First-principles data

Calculations on SrPbTi2S6 (space group P4/mmm) with PET-MAD-S 1.6 (machine-learned potential) (remark: without LO-TO splitting) yield an ω_max(Γ) of 393 cm^-1.
With r2SCAN meta-GGA, we obtain for Sn (space group P6_3/mmc) (remark: without LO-TO splitting) an ω_max(Γ) of 192 cm^-1. Measurements on Sn (β-Sn, I41/amd) find a highest zone-centre phonon of 126.6 cm⁻¹ (Γ5 mode, zero-pressure value of fit to pressure data, Raman spectroscopy).
With HSE06+D3(BJ), we obtain for TiSiC2 (space group Cm) (under an applied pressure of 6 GPa) a computed Eg (direct) of 1.688 eV.
With rev-vdW-DF2, we obtain for Co3Ni2Pd (space group P-3m1) a magnetic moment per atom of 1.08 Bohr magnetons per atom.